First-principles data

1. a-SiO2 with an OH site density of 4.1 sites/nm², bis(ethylcyclopentadienyl)ruthenium adsorbed on a full inhibitor layer of (dimethylamino)trimethylsilane (bound by SiMe3(NMe2) + H* → SiC3H9* + C2H7N; 2.8 per nm²), 1.45 nm² cell: transition-state theory on ωB97M-V//r2SCAN+rVV10 (remark: not checked against measurements; one patch of a glass that a learned potential made; the slab has a lower form; with estimated vibrations) log10(k_des/s⁻¹) for molecular desorption at 150 °C 10.3, log10(k_des/s⁻¹) for molecular desorption at 250 °C 11.8, log10(k_des/s⁻¹) for molecular desorption at 350 °C 12.8
2. reaction Ti(N(CH3)2)2Cl* → Ti(N(CH3)2)2* + Cl* on Al-terminated Al3Ti(110): rev-vdW-DF2 titanium-chlorine distance in the activated complex (bond being broken) 3.39 Å, magnitude of the TS imaginary frequency with the slab atoms held fixed 46 cm-1, transition-state net Bader charge of the adsorbate -1.31 e, ΔZPE‡ (forward) -0.03 eV